When the surface reaction Al(CH3)3* + ZrBr4* → Al(CH3)3Br* + ZrBr3* on Al-terminated D0_23-ZrAl3(110) is calculated with rev-vdW-DF2 (remark: close to its periodic image, so may depend on the cell's size), the breaking Zr-Br bond distance at the TS is 3.86 Å, the transition-state Al–Br distance for the bond being formed is 2.77 Å, the ν‡ (magnitude of the imaginary frequency, fixed slab) is 39 cm⁻¹, the q_ads(TS), net Bader charge is -1.45 e and the zero-point energy correction to the forward activation energy is 0.02 eV.